## Nb2WAl (P4/mmm)
MS-B86bl results
remark: doubtful: it includes the strain energy of another functional's geometry
formation energy from the elements: -0.12 eV/atom

## Y3PSbAs (P4/mmm), superlattice, 1/1 stacking
TPSS results
remark: doubtful: it includes the strain energy of another functional's geometry
formation energy from the elements: -1.49 eV/atom

## bismuth indate (BiInO3) (P63/mmc)
MACE-MPA-0 (machine-learned potential) results
formation energy from the elements: -1.53 eV/atom

## Ta4VW (Pmmm), superlattice, 1/1 stacking
r²SCAN results
formation energy from the elements: -0.01 eV/atom

## CoPdPt6Si4 (Pm)
GGA-PBEsol results
formation energy from the elements: -0.64 eV/atom

## LaBrClI (Pm), superlattice, 1/1 stacking
r²SCAN results
formation energy from the elements: -2.39 eV/atom

## BaSr3In4P4 (I4mm)
GGA-PBEsol results
formation energy from the elements: -0.70 eV/atom

## La2Co2NiPt (Pmma), superlattice, 1/1 stacking
GGA-PBEsol results
formation energy from the elements: -0.32 eV/atom